Computed values

formula & symmetry & system & method & result \\
\hline
AsRuSb & Pmn2_1, orthorhombic & Mn incorporated on the Ru sublattice, under -1% of biaxial strain in the (010) plane (on the ordered crystal's own axes), 12.5% Mn & DFT (PBE) & lattice parameter a 3.092 angstrom; cell parameter along the b axis 6.534 angstrom; c lattice constant 5.693 angstrom; ⟨dNN⟩ (dopant site, 6-fold coordination) 2.574 angstrom; relative variation of the volume per atom 0.086 % \\
Ba2OS5Ti2 & I4/mmm, tetragonal & - & MACE-MPA-0 (machine-learned potential) & Debye temperature derived from elastic moduli 378.7 K \\